crystal & system & theory & remark & result \\
\hline
AlN(10-10), with one NH2 on each top Al and one H on each top N & band of the symmetric N-H stretch of weakly hydrogen-bonded NH2 bonded to Al (one mode per cell) at the reacting site after the step N-H* + Hf(NMe2)4 → N-Hf(NMe2)3* + HNMe2, 0.9 nm² cell & rev-vdW-DF2 & not checked against measurements; the product may have lower forms & I$_{IR}$ per cell (E ⊥ surface) 4.5 km/mol \\
reaction cyclo[CH2CH2CH2CH2CH]* → cyclo[CH2CH2CH2CHCH]* + H* on Ni/Si-terminated NiSi(010) (axes b < a < c) & - & RPBE//rev-vdW-DF2 & - & intrinsic activation energy of the surface step, from the adsorbed reactant 1.10 eV \\